- tetragonal YScP$_{2}$ (P4/mmm, no. 123): DFT-LDA (remark: without LO-TO splitting) ω$_{max}$(Γ) 348 cm-1
- tetragonal Li$_{3}$La (P4/mmm, no. 123): r2SCAN meta-GGA volumetric mass density 2.397 g/cm3, c 5.360 Å
- ordered Hf$_{0.5}$Zr$_{0.5}$Se$_{2}$, sheet, biaxial in-plane strain ε = +2%: DFT (PBE) energy relative to the unstrained structure 7.728 meV per atom, mean in-plane 2D stress (positive = tensile) 1.465 N/m
- tetragonal ZnGe$_{4}$S$_{5}$ (I4/mmm, no. 139): DFT (PBEsol) a-axis lattice constant 3.752 Å, c 26.22 Å, volumetric mass density 4.644 g/cm3, average nearest-neighbor distance ⟨d$_{NN}$⟩ 2.515 Å, d$_{min}$(Ge–first shell) 2.508 Å, maximum first-shell bond length around germanium 2.832 Å
- tetragonal NbOCl$_{3}$ (P4$_{2}$/mnm, no. 136), at 3 GPa: rSCAN hole effective mass (harmonic mean over directions) 1.291 mₑ
- cubic LiWO$_{3}$ (Pm-3m, no. 221): DFT-LDA calculated band gap 0.00 eV
- Bi$_{2}$S$_{3}$, sheet, biaxial in-plane strain ε = +1.2%: PBE+D3 ionization potential 6.38 eV
- Pb2ZrTiO6 (Pmm2), +0.5% biaxial strain in the (010) plane: DFT (PBEsol) maximum first-shell bond length around zirconium 2.316 Å, out-of-plane strain ε$_{⊥}$ for the (010) orientation -0.345 %